DFT results

Sr₂CdZn₃ [Cm, No. 8] was studied in r2SCAN meta-GGA, where its enthalpy of formation equals -0.27 eV per atom.
Within r2SCAN meta-GGA, Sc4CuGa3 [Amm2] is found to have a theoretical electronic band gap of 0.00 eV.
a (101̄0)-oriented hcp Sc surface was studied in r2SCAN meta-GGA, where its specific surface energy equals 1.37 J m⁻².
Zr₂₇Ti₂₆C₅₄As [P1̄, No. 2] was studied in r2SCAN meta-GGA, where its enthalpy of formation equals -0.86 eV per atom.
RuAl₁₅Bi₈As₈ [C2, No. 5] was studied in r2SCAN+rVV10, where its net spin moment equals 0.00 μB per atom.
Within r2SCAN meta-GGA, a (0001)-oriented Ta₆Ni₇ surface [R3̄m, No. 166] is found to have an Ead (intact CH₄, r2SCAN) of -0.33 eV.
Within r2SCAN meta-GGA, Mg₃Zn₁₂SiTe₁₆ [I4̄m2, No. 119] is found to have an enthalpy of formation of -0.56 eV per atom.
Interstitial H in 2H-MoS2 [P63/mmc] was studied in the study of a defect in HSE06 (with r2SCAN+rVV10's lattice and size correction), where its HSE06-calculated depth ΔE of the deepest defect level from the closer of Ec and Ev equals 0.45 eV, its Hi donor depth below the CBM, calculated with the HSE06 hybrid functional equals 0.45 eV and its HSE06 ΔE_form(H_i, q = +1) at the top of the valence band with the chemical potential taken from H₂ gas equals 1.30 eV.
Within r2SCAN meta-GGA, Zr₅VSb₂ [I4/mcm, No. 140] is found to have a net spin moment of 0.00 μB per atom.
a (1 0 1̄)-oriented SrCa(O₂)₂ surface [C2/m, No. 12] was studied in r2SCAN meta-GGA, where its IP equals 5.32 eV.
Within r2SCAN meta-GGA, PdV₂O₆ [P1̄, No. 2] is found to have an elastic shear modulus of 42 GPa and a Young's modulus of elasticity of 104 GPa.
MnNb8Mo3O32 [P1] was studied in r2SCAN meta-GGA, where its crystallographic density Dx equals 4.33 g/cm3, its decomposition energy (negative if stable) equals 71 meV atom⁻¹ and its cohesive energy (E_coh) equals 6.17 eV per atom.
Within r2SCAN meta-GGA, SrCaCu₂ [Pmma, No. 51] is found to have a crystallographic density Dx of 4.07 g/cm3, a decomposition energy (negative if stable) of 31 meV atom⁻¹, a cohesive energy (E_coh) of 2.98 eV per atom and a DOS at EF of 0.54 per eV per atom.
Within HSE06 hybrid DFT, BaZn2O3 [Immm] is found to have a theoretical electronic band gap of 3.14 eV.
Co on Fe's site in FeAsSe [P21/c] was studied in r2SCAN, against HSE06's band edges, where its dopant donor ionisation energy from the conduction-band edge equals 0.41 eV, its ionisation energy of the defect's deepest level with respect to the closer band edge equals 0.68 eV and its acceptor ionisation energy (EA − EV) equals 1.32 eV.
a (1 0 1)-oriented Ca₂CoGe₂O₇ surface [P4̄2₁m, No. 113] was studied in r2SCAN meta-GGA, where its specific surface energy equals 0.86 J m⁻².